First-principles data

compound  space group  functional  result
Hf2V3Fe  No. 194  r2SCAN  enthalpy of formation -0.09 eV per atom
V4Cr5Al  No. 123  r2SCAN  ⟨q_Bader⟩(V) 0.45 e; ⟨q_Bader⟩(Cr) -0.42 e; ⟨q_Bader⟩(Al) 0.32 e
La2ThTaO6Cl3  No. 6  r2SCAN  ⟨q_Bader⟩(La) 2.20 e; ⟨q_Bader⟩(Th) 2.78 e; ⟨q_Bader⟩(Ta) 2.94 e; ⟨q_Bader⟩(O) -1.31 e; ⟨q_Bader⟩(Cl) -0.75 e
Sr12Ag6Al  Im-3  r2SCAN  Im ε_inter at ħω = 3 eV 4.7; Im ε_inter at ħω = 5 eV 2.3
Pd3Au2In2  No. 12  r2SCAN  Pd 4d partial density of states at the Fermi level per eV per Pd atom 0.28; Au 5d partial density of states at the Fermi level per eV per Au atom 0.11; In 5s partial density of states at the Fermi level per eV per In atom 0.12; In 5p partial density of states at the Fermi level per eV per In atom 0.37
ReO2  Pbcn  r2SCAN  Re–O nearest-neighbor distance 1.99 angstrom
Sr2Pt6GeSi  No. 12  r2SCAN  DOS at the Fermi level (SOC included) 0.29 per eV per atom
MnIn2SnCl6  No. 148  r2SCAN+U+rVV10  enthalpy of formation -1.17 eV per atom
TiMnAl2  No. 123  r2SCAN  μ_Ti -0.45 μ_B; μ_Mn 3.45 μ_B; μ_Al -0.04 μ_B
CaHf4(PO4)6  R-3  r2SCAN shifted to the HSE06 gap  long-wavelength refractive index 1.64; clamped-ion dielectric permittivity ε(∞) 2.69; optical constant n at 589 nm 1.65; long-wavelength Δn 0.009; optical birefringence at 589 nm 0.009; Abbe number 60
SrInSn  No. 187  r2SCAN  Re(ε) at 633 nm 10; imaginary part of the relative permittivity at 633 nm 18
Sc4In  No. 87  r2SCAN  Im ε_inter at ħω = 3 eV 9.0; Im ε_inter at ħω = 5 eV 6.1